Calculations on a 7-layer stack of WSe2 in AbA BcB CaC AbA BcB CaC AbA stacking (sites lettered from the bottom, anions in capitals) with rev-vdW-DF2 (remark: not checked against measurements) yield a difference in mean electrostatic potential at the atomic sites (layer 2 minus layer 1, counted from the bottom) of -43.0 mV, a difference in mean electrostatic potential at the atomic sites (layer 3 minus layer 2, counted from the bottom) of -53.7 mV, a difference in mean electrostatic potential at the atomic sites (layer 4 minus layer 3, counted from the bottom) of -54.0 mV, a difference in mean electrostatic potential at the atomic sites (layer 5 minus layer 4, counted from the bottom) of -54.0 mV, a difference in mean electrostatic potential at the atomic sites (layer 6 minus layer 5, counted from the bottom) of -54.1 mV and a difference in mean electrostatic potential at the atomic sites (layer 7 minus layer 6, counted from the bottom) of -62.6 mV.
With rev-vdW-DF2, we obtain for a 5-layer stack of BN in Ab Ca Ab Bc Cb stacking (sites lettered from the bottom, anions in capitals) (remark: not checked against measurements) a difference in mean electrostatic potential at the atomic sites (layer 2 minus layer 1, counted from the bottom) of -103.0 mV, a difference in mean electrostatic potential at the atomic sites (layer 3 minus layer 2, counted from the bottom) of 137.8 mV, a difference in mean electrostatic potential at the atomic sites (layer 4 minus layer 3, counted from the bottom) of 138.1 mV and a difference in mean electrostatic potential at the atomic sites (layer 5 minus layer 4, counted from the bottom) of -24.3 mV.
Calculations on a 6-layer stack of WS2 in AbA BcB AbA BcB AbA BcB stacking (sites lettered from the bottom, anions in capitals) with DFT-LDA (remark: not checked against measurements) yield a difference in mean electrostatic potential at the atomic sites (layer 2 minus layer 1, counted from the bottom) of -66.0 mV, a difference in mean electrostatic potential at the atomic sites (layer 3 minus layer 2, counted from the bottom) of 76.7 mV, a difference in mean electrostatic potential at the atomic sites (layer 4 minus layer 3, counted from the bottom) of -76.7 mV, a difference in mean electrostatic potential at the atomic sites (layer 5 minus layer 4, counted from the bottom) of 77.1 mV and a difference in mean electrostatic potential at the atomic sites (layer 6 minus layer 5, counted from the bottom) of -90.7 mV.
Calculations on a stack of α-In2Se3 (fourfold side down), α-In2Se3 (fourfold side up) and α-In2Se3 (fourfold side down) (bottom to top) in AbBcA CbAaC BcCaB stacking (sites lettered from the bottom, anions in capitals) with optB86b-vdW (remark: not checked against measurements) yield a difference in mean electrostatic potential at the atomic sites (layer 2 minus layer 1, counted from the bottom) of -26.0 mV and a difference in mean electrostatic potential at the atomic sites (layer 3 minus layer 2, counted from the bottom) of -6.1 mV.
Calculations on 7-ML MoSe2 with AbA/BcB/CaC/AbA/BcB/CaC/AbA interlayer registry (sites lettered from the bottom, anions in capitals) with r2SCAN+rVV10 (remark: not checked against measurements) yield a difference in mean electrostatic potential at the atomic sites (layer 2 minus layer 1, counted from the bottom) of -40.3 mV, a net electron transfer from layer 1 to the overlying layer 2 of 1.40 ×10¹² cm⁻², a difference in mean electrostatic potential at the atomic sites (layer 3 minus layer 2, counted from the bottom) of -49.6 mV, a net electron transfer from layer 2 to the overlying layer 3 of 1.51 ×10¹² cm⁻², a difference in mean electrostatic potential at the atomic sites (layer 4 minus layer 3, counted from the bottom) of -50.2 mV and a net electron transfer from layer 3 to the overlying layer 4 of 1.53 ×10¹² cm⁻².
Calculations on a 3-layer stack of WSi2N4 in AbBcBbA CaAbAaC AbBcBbA stacking (sites lettered from the bottom, anions in capitals) with DFT-LDA (remark: not checked against measurements) yield a difference in mean electrostatic potential at the atomic sites (layer 2 minus layer 1, counted from the bottom) of -132.0 mV and a difference in mean electrostatic potential at the atomic sites (layer 3 minus layer 2, counted from the bottom) of 132.0 mV.
Calculations on a 5-layer stack of GaS in AbbA BccB CaaC AbbA BccB stacking (sites lettered from the bottom, anions in capitals) with rev-vdW-DF2 (remark: not checked against measurements) yield a difference in mean electrostatic potential at the atomic sites (layer 2 minus layer 1, counted from the bottom) of -9.7 mV, a difference in mean electrostatic potential at the atomic sites (layer 3 minus layer 2, counted from the bottom) of -16.0 mV, a difference in mean electrostatic potential at the atomic sites (layer 4 minus layer 3, counted from the bottom) of -16.0 mV and a difference in mean electrostatic potential at the atomic sites (layer 5 minus layer 4, counted from the bottom) of -22.6 mV.
Calculations on a stack of α-In2Se3-type In2S3 (fourfold side up), α-In2Se3-type In2S3 (fourfold side down) and α-In2Se3-type In2S3 (fourfold side down) (bottom to top) in AcBbA BcCaB CaAbC stacking (sites lettered from the bottom, anions in capitals) with rev-vdW-DF2 with spin-orbit coupling (remark: not checked against measurements; rough, as the gap is nearly or fully closed) yield a difference in mean electrostatic potential at the atomic sites (layer 2 minus layer 1, counted from the bottom) of 132.3 mV and a difference in mean electrostatic potential at the atomic sites (layer 3 minus layer 2, counted from the bottom) of -1144.2 mV.
Calculations on a 5-layer stack of MoS2 in AbA CaC BcB CbC BaB stacking (sites lettered from the bottom, anions in capitals) with HSE06 on r2SCAN+rVV10 geometries (remark: not checked against measurements) yield a difference in mean electrostatic potential at the atomic sites (layer 2 minus layer 1, counted from the bottom) of 57.1 mV, a difference in mean electrostatic potential at the atomic sites (layer 3 minus layer 2, counted from the bottom) of 50.8 mV, a difference in mean electrostatic potential at the atomic sites (layer 4 minus layer 3, counted from the bottom) of -0.2 mV and a difference in mean electrostatic potential at the atomic sites (layer 5 minus layer 4, counted from the bottom) of -56.0 mV.
With rev-vdW-DF2 with spin-orbit coupling, we obtain for a 4-layer stack of H-MoTe2 in AbA BcB CbC BcB stacking (sites lettered from the bottom, anions in capitals) (remark: not checked against measurements) a difference in mean electrostatic potential at the atomic sites (layer 2 minus layer 1, counted from the bottom) of -47.5 mV, a difference in mean electrostatic potential at the atomic sites (layer 3 minus layer 2, counted from the bottom) of -2.0 mV and a difference in mean electrostatic potential at the atomic sites (layer 4 minus layer 3, counted from the bottom) of -8.4 mV.
With rev-vdW-DF2, we obtain for a stack of α-In2Se3-type Ga2Se3 (fourfold side down), α-In2Se3-type Ga2Se3 (fourfold side up) and α-In2Se3-type Ga2Se3 (fourfold side down) (bottom to top) in AbBcA BaCcB CaAbC stacking (sites lettered from the bottom, anions in capitals) (remark: not checked against measurements) a difference in mean electrostatic potential at the atomic sites (layer 2 minus layer 1, counted from the bottom) of 54.7 mV and a difference in mean electrostatic potential at the atomic sites (layer 3 minus layer 2, counted from the bottom) of -34.2 mV.